Calculated properties

Compound & Space group & Case & Functional & Remark & Result \\
\hline
CdLaPd & P31m, No. 157 & substitutional Li impurity at the Pd site (next to 3 Cd and 6 La), sublattice concentration 1/9 & HSEsol & - & electronic DOS in a window of about ±0.4 eV centered on the Fermi energy 0.610 states/eV per atom \\
Ge₃Hf₃Ti₂Zr & Amm2, No. 38 & - & SG4 & - & electronic DOS in a window of about ±0.4 eV centered on the Fermi energy 0.650 states/eV per atom \\
1T-vanadium disulfide & - & - & rVV10 & - & electronic DOS in a window of about ±0.4 eV centered on the Fermi energy 0.618 states/eV per atom; spin polarization P close to the Fermi level 11.24 %; maximum local spin moment 0.585 μ_B \\
AsCoNi & Pnma, No. 62 & neutral Ni antisite on the As site, supercell of 24 atoms & v2-sregTM & - & electronic DOS in a window of about ±0.4 eV centered on the Fermi energy 0.710 states/eV per atom; spin polarization P close to the Fermi level -27.25 %; M_tot per cell 4.512 μ_B; maximum local spin moment 0.921 μ_B \\
Co₁₂TaTiW₂ & Amm2, No. 38 & - & r²SCAN+SOC & - & electronic DOS in a window of about ±0.4 eV centered on the Fermi energy 0.772 states/eV per atom \\
HgPb₃Sn₂Te₆ & Pm, No. 6 & - & DFT (LDA) & doubtful: the cells may differ in a second way, such as a distortion that only some of them made, so their differences needn't come from the stated change & electronic DOS in a window of about ±0.4 eV centered on the Fermi energy 0.215 states/eV per atom \\
AuIn2 & Fm-3m & Hf substituting for In, 6.25% Hf & DFT-r2SCAN & - & electronic DOS in a window of about ±0.4 eV centered on the Fermi energy 0.359 states/eV per atom \\
Al₆IrLa & P4/mmm, No. 123 & neutral interstitial Al, supercell of 32 atoms & DFT (LDA) & - & electronic DOS in a window of about ±0.4 eV centered on the Fermi energy 0.336 states/eV per atom \\
CoIrSi4 & P4/mmm & neutral Ir vacancy, 24-atom cell & DFT-PBEsol & - & electronic DOS in a window of about ±0.4 eV centered on the Fermi energy 0.335 states/eV per atom \\
Pt₂SnSr₂ & P-1, No. 2 & substitutional Zr impurity at the Sr site, sublattice concentration 1/12 & HSE12 & - & electronic DOS in a window of about ±0.4 eV centered on the Fermi energy 0.407 states/eV per atom \\
Hf₅Si₄ & P-31m, No. 162 & - & TPSS & - & electronic DOS in a window of about ±0.4 eV centered on the Fermi energy 0.448 states/eV per atom \\
Ga4Al4N5As3 & Cm & - & DFT-HSE06 & - & electronic DOS in a window of about ±0.4 eV centered on the Fermi energy 0.038 states/eV per atom \\
La₃Pd(110) surface & Cmcm, No. 63 & 7.3 Å thick & DFT-r2SCAN & - & electronic DOS in a window of about ±0.4 eV centered on the Fermi energy 1.399 states/eV per atom \\
PdRh₄V₅ & P4/mmm, No. 123 & substitutional Ti impurity at the vanadium site (site 1 of 3), x_Ti = 20% & DFT-PBEsol & - & electronic DOS in a window of about ±0.4 eV centered on the Fermi energy 1.095 states/eV per atom \\
Ag₄Ge₂Sr & P2/m, No. 10 & neutral interstitial Ag, supercell of 28 atoms & DFT-PBEsol & - & electronic DOS in a window of about ±0.4 eV centered on the Fermi energy 0.319 states/eV per atom \\
Mo₈Ta₃W & P1, No. 1 & neutral Ta monovacancy (site 1 of 3), supercell of 24 atoms & DFT-r2SCAN & - & electronic DOS in a window of about ±0.4 eV centered on the Fermi energy 0.633 states/eV per atom \\
Cu₄P₂Y & P4₂/mnm, No. 136 & - & DFT-HSE06 & - & electronic DOS in a window of about ±0.4 eV centered on the Fermi energy 0.191 states/eV per atom \\
AuCu₃ & Pmmm, No. 47 & - & DFT-r2SCAN & - & electronic DOS in a window of about ±0.4 eV centered on the Fermi energy 0.283 states/eV per atom \\
Al4Zr2C5 & R-3m & Au substituting for Zr, 1 in 8 & MS1 & - & electronic DOS in a window of about ±0.4 eV centered on the Fermi energy 0.189 states/eV per atom \\
RhPdO2 & R-3m & - & DFT-HSE06 & - & electronic DOS in a window of about ±0.4 eV centered on the Fermi energy 0.101 states/eV per atom \\
AlNiTi₂ & I4/mmm, No. 139 & neutral Ni monovacancy, supercell of 32 atoms & DFT-PBEsol & doubtful: it relaxed to a cell whose proportions differ from the given one's by over 8% & electronic DOS in a window of about ±0.4 eV centered on the Fermi energy 1.081 states/eV per atom \\
B₂MoNi & P2₁/m, No. 11 & neutral C interstitial, supercell of 32 atoms & BEEF-vdW & - & electronic DOS in a window of about ±0.4 eV centered on the Fermi energy 0.340 states/eV per atom \\
NiRh₃Zn₄ & P4/mmm, No. 123 & substitutional Mn impurity at the Ni site, sublattice concentration 1/4 & DFT-r2SCAN & - & electronic DOS in a window of about ±0.4 eV centered on the Fermi energy 0.515 states/eV per atom; spin polarization P close to the Fermi level -6.66 %; M_tot per cell 4.383 μ_B; maximum local spin moment 3.995 μ_B \\
Ge₆Hf₅Mo₅ & P321, No. 150 & neutral Hf monovacancy (15-fold site), supercell of 32 atoms & DFT-HSE06 & - & electronic DOS in a window of about ±0.4 eV centered on the Fermi energy 0.390 states/eV per atom \\